wurtzite gallium mononitride, [0001] axis strained uniaxially by -3%; PBE+rVV10L; energy relative to the unstrained cell 11.08 meV/atom; uniaxial stress, positive in tension -9.874 GPa